BaCdOS (space group P63mc) by DFT-HSE06 => theoretical electronic band gap 3.0 eV
Au₃InCl₆ (space group R-3, rhombohedral) by HSEsol => theoretical electronic band gap 2.7 eV